When ZrGeO4 (space group I41/a, tetragonal) is calculated with r²SCAN, the net spin moment is 0.00 Bohr magnetons per atom. When AgCuZnGeTe4 (space group I-4) is calculated with HSE06, the computed E_g^dir is 0.95 eV and the computed band gap with SOC is 0.72 eV. When double perovskite Ba2CoReO6 is calculated with r2SCAN+U, the heat of formation is -2.43 eV per atom. We ran HSE06 on (C6H16O2N2)(HI2O6)(IO3) (space group P21) and found that its computed E_gap is 4.75 eV. Experiment gives La2Hf2O7 (Fd-3m) a density of 7.84 g/cm³ (pyrochlore). When pyrochlore La2Hf2O7 (space group Fd-3m, cubic) is calculated with HSE06, the computed E_g^dir is 5.95 eV, the density is 7.95 g/cm3 and the energy relative to competing phases is -66 meV per atom. We ran DD-r2SCANH with spin-orbit coupling on PdSe2I6 (space group P-1) and found that its computed E_gap is 0.95 eV. We ran r²SCAN on the (331) surface plane of LiZnN (space group F-43m, cubic) (remark: may be polar) and found that its surface energy γ is 1.17 J/m^2. When antifluorite Na2Te is calculated with r2SCAN+rVV10, the net spin moment is 0.00 Bohr magnetons per atom.